Simulation summary

At the r2SCAN+SOC level, ZrTa<sub>2</sub>Fe<sub>3</sub> (No. 123) (ferromagnetic (110) sheets with alternating magnetization) shows a density of states within about 0.4 eV of the Fermi level of 0.738 states/eV per atom, a largest spin moment on one atom of 1.281 μB and a largest orbital moment on one atom, in size of 0.029 μB.
At the SOGGA11 level, BaCa<sub>3</sub>Rh<sub>6</sub>Cu<sub>2</sub> (No. 160) (uniaxial [0001] strain of -1.2%) shows a density of states within about 0.4 eV of the Fermi level of 0.949 states/eV per atom.
At the r²SCAN level, Nb<sub>2</sub>TaVSn<sub>4</sub>Sb<sub>4</sub> (No. 107) shows a density of states within about 0.4 eV of the Fermi level of 0.318 states/eV per atom.
At the WC level, CoPd4 (I4/m) (spins ferromagnetic) shows a density of states within about 0.4 eV of the Fermi level of 1.324 states/eV per atom, a spin polarisation near the Fermi level of -45.11 % and a largest spin moment on one atom of 2.158 μB.